Formula, Space group, System, Method, Remark, Result
Cu2MnHfS4 (copper manganese hafnium sulfide), I-42m, (010)-plane biaxial strain: +2%, GGA-PBEsol, doubtful, hole eff. mass (directional harmonic avg.) 1.209 m_0
CdPbF6 (cadmium lead fluoride), R-3, at p = 6 GPa, r²SCAN, -, cell volume per atom 13.5 Å³/atom
rhombohedral elemental sulfur, -, (11-20)-plane biaxial strain: -2.25%, r2SCAN+rVV10, -, median ħω of optical transitions 5.788 eV; energy difference ΔE with respect to the unstrained lattice 2.571 meV/atom; direction-averaged in-plane stress σ_ip (positive for tension) -0.786 GPa
Ag3Cu3Pt, Cmcm, -0.5% biaxial strain in the (100) plane, PET-OMat-S (machine-learned potential), -, cell volume per atom 14.9 Å³/atom